First-principles data

Formula; Space group; Method; Result
ZnMnAs2O7; P21/c, no. 14; r2SCAN+U; "electron DOS effective mass 0.35 mₑ; CB effective density of states at 300 K 5.2e+18 cm⁻³; energy distance to the next-lowest conduction band with the same spin orientation 1.86 eV; hole mass 6.3 mₑ; valence-band density-of-states effective mass 6.5 mₑ; N_V (300 K) 4.1e+20 cm⁻³"
C6H12CaO14P2; P-1, no. 2; r2SCAN+rVV10; "electron DOS effective mass 4.5 mₑ; CB effective density of states at 300 K 2.4e+20 cm⁻³; energy separation to the next conduction band 0.37 eV; hole mass 27 mₑ; valence-band density-of-states effective mass 20 mₑ; N_V (300 K) 2.2e+21 cm⁻³"
Ba3Ir2NbO9; P63/mmc, no. 194; r2SCAN; "electron DOS effective mass 5.4 mₑ; CB effective density of states at 300 K 3.1e+20 cm⁻³; energy distance to the next-lowest conduction band with the same spin orientation 0.00 eV; hole mass 2.4 mₑ; valence-band density-of-states effective mass 2.6 mₑ; N_V (300 K) 1.1e+20 cm⁻³"
rubidium germanium bromide; R3m, no. 160; r2SCAN+rVV10; "electron DOS effective mass 0.30 mₑ; CB effective density of states at 300 K 4.1e+18 cm⁻³; energy separation to the next conduction band 0.05 eV; hole mass 0.11 mₑ; valence-band density-of-states effective mass 0.10 mₑ; N_V (300 K) 8.2e+17 cm⁻³"
C6H12PN3; R3m, no. 160; r2SCAN+rVV10; "electron DOS effective mass 1.8 mₑ; CB effective density of states at 300 K 6.2e+19 cm⁻³; energy separation to the next conduction band 0.60 eV; hole mass 2.5 mₑ; valence-band density-of-states effective mass 10 mₑ; N_V (300 K) 8e+20 cm⁻³"
RbLiUBr6; P-31c, no. 163; r2SCAN+U; "electron DOS effective mass 13 mₑ; CB effective density of states at 300 K 1.2e+21 cm⁻³; energy distance to the next-lowest conduction band with the same spin orientation 0.00 eV; energy distance to the bottom of the conduction band of opposite spin 1.01 eV; hole mass 18 mₑ; valence-band density-of-states effective mass 12 mₑ"
CsCu(SO4)2; P-1, no. 2; r2SCAN; "electron DOS effective mass 20 mₑ; CB effective density of states at 300 K 2.2e+21 cm⁻³; hole mass 8.8 mₑ; valence-band density-of-states effective mass 12 mₑ; N_V (300 K) 1.1e+21 cm⁻³; E(VB) − E(VB−1) 0.00 eV"
ordered Cs0.4Rb0.6Br; C2/m, no. 12; r2SCAN+rVV10; "electron DOS effective mass 0.41 mₑ; CB effective density of states at 300 K 6.6e+18 cm⁻³; energy separation to the next conduction band 1.11 eV; hole mass 4.5 mₑ; valence-band density-of-states effective mass 5.1 mₑ; N_V (300 K) 2.9e+20 cm⁻³"
Li2CrTi2S6; C2/m, no. 12; r2SCAN; "electron DOS effective mass 3.1 mₑ; CB effective density of states at 300 K 1.4e+20 cm⁻³; energy distance to the next-lowest conduction band with the same spin orientation 0.15 eV; hole mass 1.9 mₑ; valence-band density-of-states effective mass 7.3 mₑ; N_V (300 K) 4.9e+20 cm⁻³"
CsMoCl6; R3m, no. 160; r2SCAN+U+rVV10; "electron DOS effective mass 5.4 mₑ; CB effective density of states at 300 K 3.1e+20 cm⁻³; energy distance to the next-lowest conduction band with the same spin orientation 0.00 eV; energy distance to the bottom of the conduction band of opposite spin 0.70 eV; hole mass 8.4 mₑ; valence-band density-of-states effective mass 9.5 mₑ"
Tl2NiMn2O6; R-3, no. 148; r2SCAN+U+rVV10; "electron DOS effective mass 2.3 mₑ; CB effective density of states at 300 K 8.6e+19 cm⁻³; energy distance to the next-lowest conduction band with the same spin orientation 0.08 eV; energy distance to the bottom of the conduction band of opposite spin 0.36 eV; hole mass 0.41 mₑ; valence-band density-of-states effective mass 0.26 mₑ"
BaCd2S3; Cmc21, no. 36; r2SCAN+rVV10; "electron DOS effective mass 0.28 mₑ; CB effective density of states at 300 K 3.7e+18 cm⁻³; energy separation to the next conduction band 0.89 eV; hole mass 1.1 mₑ; valence-band density-of-states effective mass 1.3 mₑ; N_V (300 K) 3.7e+19 cm⁻³"
Li3ReO4; P2/c, no. 13; r2SCAN; "electron DOS effective mass 2.1 mₑ; CB effective density of states at 300 K 7.5e+19 cm⁻³; energy separation to the next conduction band 0.93 eV; hole mass 1.1 mₑ; valence-band density-of-states effective mass 1.4 mₑ; N_V (300 K) 4.3e+19 cm⁻³"
CsS2IO8; C2/m, no. 12; r2SCAN; "electron DOS effective mass 2.4 mₑ; CB effective density of states at 300 K 9.6e+19 cm⁻³; energy separation to the next conduction band 0.65 eV; hole mass 7.5 mₑ; valence-band density-of-states effective mass 12 mₑ; N_V (300 K) 1e+21 cm⁻³"
LaMnSbO; P4/nmm, no. 129; r2SCAN; "electron DOS effective mass 4.5 mₑ; CB effective density of states at 300 K 2.4e+20 cm⁻³; energy distance to the next-lowest conduction band with the same spin orientation 0.00 eV; hole mass 0.55 mₑ; valence-band density-of-states effective mass 2.4 mₑ; N_V (300 K) 9.4e+19 cm⁻³"
K2NaTlCl6; P21/c, no. 14; r2SCAN+rVV10; "electron DOS effective mass 0.98 mₑ; CB effective density of states at 300 K 2.4e+19 cm⁻³; energy separation to the next conduction band 0.32 eV; hole mass 7.5 mₑ; valence-band density-of-states effective mass 8.9 mₑ; N_V (300 K) 6.7e+20 cm⁻³"
CuRuTaO6; P42nm, no. 102; r2SCAN; "electron DOS effective mass 11 mₑ; CB effective density of states at 300 K 9.8e+20 cm⁻³; energy distance to the next-lowest conduction band with the same spin orientation 0.00 eV; hole mass 1.5 mₑ; valence-band density-of-states effective mass 3.7 mₑ; N_V (300 K) 1.8e+20 cm⁻³"
K2Au(IO3)5; Cmc21; r2SCAN; "electron DOS effective mass 5.2 mₑ; CB effective density of states at 300 K 3e+20 cm⁻³; energy separation to the next conduction band 0.00 eV; hole mass 5.4 mₑ; valence-band density-of-states effective mass 8.8 mₑ; N_V (300 K) 6.6e+20 cm⁻³"
C16H12F2N2O; P-1, no. 2; r2SCAN+rVV10; "electron DOS effective mass 6.4 mₑ; CB effective density of states at 300 K 4e+20 cm⁻³; energy separation to the next conduction band 0.16 eV; hole mass 9.7 mₑ; valence-band density-of-states effective mass 8.2 mₑ; N_V (300 K) 5.9e+20 cm⁻³"
Ba5Ru2O9Br2; P63/mmc, no. 194; r2SCAN; "electron DOS effective mass 4.8 mₑ; CB effective density of states at 300 K 2.6e+20 cm⁻³; energy distance to the next-lowest conduction band with the same spin orientation 0.00 eV; hole mass 11 mₑ; valence-band density-of-states effective mass 14 mₑ; N_V (300 K) 1.4e+21 cm⁻³"
Y2O2S; P63/mmc; r2SCAN; "electron DOS effective mass 1.1 mₑ; CB effective density of states at 300 K 2.8e+19 cm⁻³; energy separation to the next conduction band 0.40 eV; hole mass 1.3 mₑ; valence-band density-of-states effective mass 2.7 mₑ; N_V (300 K) 1.1e+20 cm⁻³"
Pb2Sn3S8; C2/m; r2SCAN+rVV10; "electron DOS effective mass 0.95 mₑ; CB effective density of states at 300 K 2.3e+19 cm⁻³; energy separation to the next conduction band 0.66 eV; hole mass 0.70 mₑ; valence-band density-of-states effective mass 1.2 mₑ; N_V (300 K) 3.2e+19 cm⁻³"
zinc fluorosilicate; R-3, no. 148; r2SCAN; "electron DOS effective mass 0.57 mₑ; CB effective density of states at 300 K 1.1e+19 cm⁻³; hole mass 4.9 mₑ; valence-band density-of-states effective mass 12 mₑ; N_V (300 K) 9.8e+20 cm⁻³; E(VB) − E(VB−1) 0.05 eV"
La2MgZnTe5; Cmc21; r2SCAN+rVV10; "electron DOS effective mass 1.6 mₑ; CB effective density of states at 300 K 5.1e+19 cm⁻³; energy separation to the next conduction band 0.00 eV; hole mass 0.72 mₑ; valence-band density-of-states effective mass 0.80 mₑ; N_V (300 K) 1.8e+19 cm⁻³"
Rb2WOCl5; I4mm, no. 107; r2SCAN+U+rVV10; "electron DOS effective mass 4.8 mₑ; CB effective density of states at 300 K 2.6e+20 cm⁻³; energy distance to the next-lowest conduction band with the same spin orientation 0.02 eV; hole mass 9.2 mₑ; valence-band density-of-states effective mass 7.2 mₑ; N_V (300 K) 4.9e+20 cm⁻³"
cesium manganese tribromide; P63/mmc, no. 194; r2SCAN+U+rVV10; "electron DOS effective mass 2.7 mₑ; CB effective density of states at 300 K 1.1e+20 cm⁻³; energy distance to the next-lowest conduction band with the same spin orientation 0.00 eV; hole mass 3.4 mₑ; valence-band density-of-states effective mass 6.5 mₑ; N_V (300 K) 4.1e+20 cm⁻³"
Rb2Tl2SnBr6; C2/m; r2SCAN+rVV10; "electron DOS effective mass 0.60 mₑ; CB effective density of states at 300 K 1.2e+19 cm⁻³; energy separation to the next conduction band 0.43 eV; hole mass 1.9 mₑ; valence-band density-of-states effective mass 6.5 mₑ; N_V (300 K) 4.2e+20 cm⁻³"
BiMg2GaO6; R3, no. 146; r2SCAN; "electron DOS effective mass 0.38 mₑ; CB effective density of states at 300 K 5.8e+18 cm⁻³; energy separation to the next conduction band 4.93 eV; hole mass 3.2 mₑ; valence-band density-of-states effective mass 9.0 mₑ; N_V (300 K) 6.8e+20 cm⁻³"
PdP2O6; Pmna, no. 53; r2SCAN; "electron DOS effective mass 9.3 mₑ; CB effective density of states at 300 K 7.1e+20 cm⁻³; energy separation to the next conduction band 0.00 eV; hole mass 6.7 mₑ; valence-band density-of-states effective mass 12 mₑ; N_V (300 K) 1.1e+21 cm⁻³"
bobjonesite (VO(SO4)·3H2O); -; r2SCAN+U+rVV10; "electron DOS effective mass 14 mₑ; CB effective density of states at 300 K 1.3e+21 cm⁻³; energy distance to the next-lowest conduction band with the same spin orientation 0.00 eV; energy distance to the bottom of the conduction band of opposite spin 0.73 eV; hole mass 36 mₑ; valence-band density-of-states effective mass 13 mₑ"
LaMnGeO5; P-1; r2SCAN+U; "electron DOS effective mass 4.9 mₑ; CB effective density of states at 300 K 2.7e+20 cm⁻³; energy distance to the next-lowest conduction band with the same spin orientation 1.05 eV; hole mass 3.9 mₑ; valence-band density-of-states effective mass 6.1 mₑ; N_V (300 K) 3.8e+20 cm⁻³"
Ac2U2O7; Fd-3m, no. 227; r2SCAN+U; "electron DOS effective mass 0.60 mₑ; CB effective density of states at 300 K 1.2e+19 cm⁻³; energy distance to the next-lowest conduction band with the same spin orientation 0.61 eV; hole mass 33 mₑ; valence-band density-of-states effective mass 16 mₑ; N_V (300 K) 1.5e+21 cm⁻³"